Calculated properties

compound & symmetry & system & theory & result \\
\hline
In2ThI6 & P21/c & Te on I's site & the study of a defect (r2SCAN+rVV10, against HSE06's band edges, with one trapped carrier's self-interaction removed) & ΔEf of the defect at midgap under optimal growth conditions for its formation 0.57 eV \\
CaAgSF & Pccm, no. 49 & Ca-site Na & the study of a defect (r2SCAN+rVV10, against HSE06's band edges) & ΔEf of the defect at midgap under optimal growth conditions for its formation -0.26 eV \\
CuMg8Zn6AlSe16 & I-42m, no. 121 & Mg-site Li & the study of a defect (r2SCAN, against HSE06's band edges, with one trapped carrier's self-interaction removed) & ΔEf of the defect at midgap under optimal growth conditions for its formation 0.13 eV \\
Rb3TlCu2Nb2O2Te6 & P21 & Sb on Te's site & the study of a defect (r2SCAN, against HSE06's band edges, with one trapped carrier's self-interaction removed) & ΔEf of the defect at midgap under optimal growth conditions for its formation 1.35 eV \\
magnesium zinc ruthenium oxide Mg31Zn8RuO40 & P4/m, no. 83 & H at an interstitial site & the study of a defect (r2SCAN, against HSE06's band edges) & ΔEf of the defect at midgap under optimal growth conditions for its formation 3.12 eV \\
AgBeGaTe3 & Cm & interstitial H & the study of a defect (r2SCAN+rVV10, against HSE06's band edges) & ΔEf of the defect at midgap under optimal growth conditions for its formation 1.64 eV \\
Be3B2O3N2 & R3m, no. 160 & Be-site Li & the study of a defect (r2SCAN, against HSE06's band edges) & ΔEf of the defect at midgap under optimal growth conditions for its formation -0.92 eV \\
Cu5AuGa2Al4O12 & P2/m, no. 10 & O-site N & the study of a defect (r2SCAN, against HSE06's band edges) & ΔEf of the defect at midgap under optimal growth conditions for its formation 2.76 eV \\
CsLaCdTe3 & Cmcm & Ca on La's site & the study of a defect (r2SCAN, against HSE06's band edges, with one trapped carrier's self-interaction removed) & ΔEf of the defect at midgap under optimal growth conditions for its formation -0.10 eV; defect luminescence band maximum 1.10 eV; classical capture barrier height in the configuration coordinate diagram 0.36 eV \\
Bi4Ti3O12 & Pc & interstitial Na & the study of a defect (r2SCAN, against HSE06's band edges, with one trapped carrier's self-interaction removed) & ΔEf of the defect at midgap under optimal growth conditions for its formation 1.44 eV; Na_i formation energy (EF at midgap, elemental Na reference) -0.41 eV \\
Be13C5N2 & Pnma & interstitial H & the study of a defect (r2SCAN, against HSE06's band edges) & ΔEf of the defect at midgap under optimal growth conditions for its formation 2.18 eV \\
calcium silver tin oxide CaAg2SnO4 & C2/c, no. 15 & Ag-site Pd & the study of a defect (r2SCAN+rVV10, against HSE06's band edges) & ΔEf of the defect at midgap under optimal growth conditions for its formation 1.81 eV \\